* α-cristobalite SiO2(101) with 4.9 single silanols per nm², reaction O-Hf(NEtMe)3* + N2H4 → O-Hf(NEtMe)2(NHNH2)* + HNEtMe (co-reactant's ligand exchange; following O-H* + Hf(NEtMe)4 → O-Hf(NEtMe)3* + HNEtMe; the grafted Hf is bonded to one O and one OH of the surface), 1.63 nm² cell: rev-vdW-DF2//r2SCAN+rVV10 (remark: not checked against measurements; other bonds change too) reaction energy with both reactants and products at infinite separation -1.24 eV, energy of the adsorbed products relative to the separated reactants, before desorption -1.17 eV
* a-SiOC (9 at.% C, H-free, Si$_{42}$C$_{10}$O$_{64}$ supercell), reaction Si-O + HF → Si-F + H-O of one molecule with one Si-O bond, lowest obtained in a survey of bonds of the same type: PBE0-D3(BJ) on r2SCAN+rVV10 geometries (remark: the same calculation in r2SCAN+rVV10 missed its lab check on reaction energies; the glass is a bond-switching model) reaction energy ΔE referenced to the isolated molecule and the bare glass, negative if favorable -1.91 eV
* clean C54-TiSi$_{2}$(001) surface, reaction HfCl4 → HfCl3* + Cl* at a full inhibitor layer of 3-hexyne (bound by hexyne → C6H9* + H*; 2.6 per nm²), 1.57 nm² periodic slab model: rev-vdW-DF2//r2SCAN+rVV10 (remark: not checked against measurements; other bonds change too; the slab has a lower form) reaction energy to the adsorbed products, relative to the separated reactants 0.71 eV
* the reaction Al(N(CH3)2)F2* → Al(N(CH3)2)F* + F* on Al-terminated Al3Ta(110): rev-vdW-DF2 (remark: this method puts whole depositions too far uphill) reaction energy with each species adsorbed separately 0.78 eV